[TPSS] Cu₄C₄N₄Se₃S (R3m) (remark: doubtful: it includes the strain energy of another functional's geometry): alloy formation enthalpy from the R3m parent compounds CuCNS and CuCNSe = 1.347 meV atom⁻¹